mTASK run on Mg2CdTe2Se [Cmc21] finished: orientationally averaged effective hole mass (harmonic average) = 0.585 m_e